Calculated properties

Within PET-OMat-S (machine-learned potential), CrPd2 in P2_1/m (+2.4% biaxial strain parallel to (001), zero out-of-plane strain) is found to have an E_strain of 13.59 meV/atom and a mean in-plane stress (negative in compression) of 5.714 GPa.